First-principles data

Calculations on ordered Ga0.4Al0.6P0.4Sb0.6 (space group R3m, No. 160) (at 3 gigapascals) with PBEsol yield an average volume per atom of 24 Å^3/atom.
Calculations on AgRhTe2 (space group R-3m) with MACE-MPA-0 (machine-learned potential) yield an average volume per atom of 28 Å^3/atom.
Calculations on AsBIn3P3 (space group Cm, No. 8) with HISS yield an average volume per atom of 22 Å^3/atom.
With LDA, we obtain for NiPd2Ta (space group P4/mmm, No. 123) (-2.4% (001) biaxial strain) an average volume per atom of 13 Å^3/atom.